DFT results

kesterite ZnCu2GeS4 was studied in GW (G0W0@r2SCAN), where its QP weight at the VBM equals 0.71 and its quasi-particle pole strength at the conduction band bottom equals 0.77.